Simulation summary

At the r²SCAN + SOC level, C14H16N4O3 (P-1) shows a r²SCAN energy gap with spin-orbit interaction of 2.54 eV.

At the r²SCAN+rVV10 shifted to the HSE06 gap level, C4H8AgFN8 (P-1) shows a direct absorption onset at α = 1 μm⁻¹ of 5.24 eV, a computed absorption onset relative to the band gap of 0.12 eV, a direct absorption onset at α = 10 μm⁻¹ of 5.27 eV, an absorption coefficient at 589 nm from direct transitions of 0.00 per μm and an ideal solar cell efficiency for a 0.5 μm thick absorber with direct absorption only of 0.0 %.

According to r2SCAN, Mn3Rh5 (Amm2) has a formation energy of -0.28 eV/atom.

At the r2SCAN level, CaNb(BO3)2 (R-3) shows a V/N of 11.1 Å^3/atom.